{"formula": "the reaction AlH2I* → AlHI* + H* on Al/Rh-terminated RhAl(110)", "xc": "rev-vdW-DF2", "Al-H distance in the transition state (breaking bond) [Å]": 2.35, "magnitude of the transition state's imaginary frequency (rigid slab) [cm-1]": 277, "net Bader charge on the adsorbate in the transition state [e]": 0.68, "zero-point correction to the forward barrier [eV]": -0.03}
{"formula": "surface decomposition of AlHCl2* to AlCl2* + H* on the Al termination of RuAl(100)", "xc": "rev-vdW-DF2", "Al-H distance in the transition state (breaking bond) [Å]": 3.63, "magnitude of the transition state's imaginary frequency (rigid slab) [cm-1]": 293, "net Bader charge on the adsorbate in the transition state [e]": -0.54, "zero-point correction to the forward barrier [eV]": -0.09}
{"formula": "surface reaction AlH(N(CH3)3)(ads) → Al(N(CH3)3)(ads) + H(ads) on Ru(0001)", "xc": "rev-vdW-DF2", "Al-H distance in the transition state (breaking bond) [Å]": 2.52, "magnitude of the transition state's imaginary frequency (rigid slab) [cm-1]": 434, "net Bader charge on the adsorbate in the transition state [e]": 1.39, "zero-point correction to the forward barrier [eV]": -0.06}
{"formula": "the reaction AlH(CH3)Br* → Al(CH3)Br* + H* on Al/Sc-terminated Al3Sc(111)", "xc": "rev-vdW-DF2", "Al-H distance in the transition state (breaking bond) [Å]": 2.09, "magnitude of the transition state's imaginary frequency (rigid slab) [cm-1]": 252, "net Bader charge on the adsorbate in the transition state [e]": -1.07, "zero-point correction to the forward barrier [eV]": -0.04}
{"formula": "the reaction AlHCl* → AlCl* + H* on Al/Ir-terminated IrAl(110)", "xc": "rev-vdW-DF2", "Al-H distance in the transition state (breaking bond) [Å]": 2.92, "magnitude of the transition state's imaginary frequency (rigid slab) [cm-1]": 376, "net Bader charge on the adsorbate in the transition state [e]": 1.02, "zero-point correction to the forward barrier [eV]": -0.05}
{"formula": "reaction AlH(N(CH3)2)2* → Al(N(CH3)2)2* + H* on Al/Ni-terminated NiAl(110)", "xc": "rev-vdW-DF2", "Al-H distance in the transition state (breaking bond) [Å]": 2.52, "magnitude of the transition state's imaginary frequency (rigid slab) [cm-1]": 545, "net Bader charge on the adsorbate in the transition state [e]": 0.01, "zero-point correction to the forward barrier [eV]": -0.10}
{"formula": "surface reaction AlH(N(CH3)3)(ads) → Al(N(CH3)3)(ads) + H(ads) on Co(0001)", "xc": "rev-vdW-DF2", "Al-H distance in the transition state (breaking bond) [Å]": 2.12, "magnitude of the transition state's imaginary frequency (rigid slab) [cm-1]": 361, "net Bader charge on the adsorbate in the transition state [e]": 1.25}
{"formula": "surface decomposition of AlH3F* to AlH2F* + H* on the Al termination of Al3Ti(110)", "xc": "rev-vdW-DF2", "Al-H distance in the transition state (breaking bond) [Å]": 2.06, "magnitude of the transition state's imaginary frequency (rigid slab) [cm-1]": 131, "net Bader charge on the adsorbate in the transition state [e]": -1.70, "zero-point correction to the forward barrier [eV]": -0.03}